We ran r2SCAN meta-GGA on BiP3 [R3] and found that its atomic volume is 24.4 Å³/atom. When AlCu2Pt [F-43m] is calculated with HSE06 hybrid DFT, the atomic volume is 13.3 Å³/atom. When AuPdY2 [Fm-3m] is calculated with PET-MAD-S 1.6 (machine-learned potential), the longitudinal sound speed in the polycrystalline material is 3.692 km s⁻¹, the polycrystalline shear wave velocity is 1.827 km s⁻¹ and the Debye temperature ΘD from the average sound velocity is 216.9 K. When AuCuY2 [Fm-3m] (fixed Y2CuGa cell) is calculated with HISS, the calculated VBM–CBM gap is 0.00 eV.